crystal & system & theory & remark & final-state partial charge on F from Bader analysis, including the charge of the core hole [e] & adsorbate's uptake of Bader electrons in response to core ionisation (overstates the charge transfer) \\
\hline
bare (0001)-oriented slab of hexagonal La2O3 & F atom (bonded to 3 La of the surface) of reacted SF6 (split into F4S (on La) and 2 × F (on La)), coverage 0.83 × 10¹⁴ cm⁻² & r2SCAN on r2SCAN+rVV10 geometries & other products may be lower; a little less sure, as it converged slowly & -0.04 & 0.20 \\